Simulation summary

We ran r²SCAN on HSE06 geometries on an iron atom occupying a silicon lattice site in 3C-silicon carbide in #216 (3C polytype, charge 0, spin 2, about C3v symmetry, nucleus: Si with 4 C at 1.88 to 1.90 Å, 3.09 Å from the atom with the most spin, mean of 3 alike) (remark: may be spin-contaminated; the isotropic part lacks core polarization) and found that its isotropic ²⁹Si hyperfine coupling a is -8.78 MHz and its axial ²⁹Si hyperfine coupling b (A∥ = a + 2b) is -0.76 MHz.
When a substitutional bismuth impurity complexed with a native silicon interstitial in silicon (charge 0, spin 1/2, about Cs symmetry, nucleus: Si with 4 Si at 2.33 to 2.41 Å, 3.22 Å from the atom with the most spin, mean of 2 alike) is calculated with DD-PBE0 on HSE06 geometries (remark: the isotropic part lacks core polarization), the isotropic ²⁹Si hyperfine coupling a is -19.1 MHz and the axial ²⁹Si hyperfine coupling b (A∥ = a + 2b) is -0.76 MHz.